Computed values

According to r²SCAN+rVV10, the reaction SiH4(g) → SiH3* + H* (dissociative adsorption) at the two atoms of one dimer (bare Si and bare Si) on clean Si(001)-2x1 with its in-plane lattice constant changed by −3.0% (2.22 nm² surface cell) has an interatomic distance of the newly created Si-Si bond in the reaction product of 2.33 Å and a product-state bond length of the newly formed H–Si bond of 1.49 Å.